RPBE run on O substituting for N at the Σ7 (21-30) twin boundary in WC-type TaN, one solute atom per 0.90 nm² (remark: not checked against measurements) finished: segregation energy at the most stable site, relative to a substitutional site in bulk TaN (negative = favorable segregation) = -1.25 eV